Calculated properties

* NbW₂ in Fmmm, +0.8% (001) biaxial strain: PBE maximum first-shell Nb–neighbour separation r_max 2.813 angstrom, strain along the (001) plane normal -0.763 %